Simulation summary

According to r2SCAN+rVV10, the band of the Hf-O stretch of OH bonded to Hf (mixed with the Ti-O stretch of O bonded to C, Hf and Ti; Hf-O stretch of O bonded to Hf and Ti; 2 modes per cell) at the reacting site after the step Hf-O-H* + Ti(OMe)4 → Hf-O-Ti(OMe)3* + MeOH (earlier: HfCl4 binds at O-H and loses Cl as HCl, then H2O replaces the grafted group's Cl with OH, releasing HCl (three times)) on SiO2(101) (α-cristobalite, 4.9 single silanols/nm²) (simulation cell of 1.6 nm²) (remark: not checked against measurements; the product may have lower forms; less sure, as it couples to atoms that were held) has an I_IR per cell (E ⊥ surface) of 6.2 km/mol.